Computed values

| Formula | Space group | System | Method | E_vac − EF [eV] |
|---|---|---|---|---|
| La3Pd2Au3 | Cmcm | (110) surface, 7.7 Å film | HISS | 3.17 |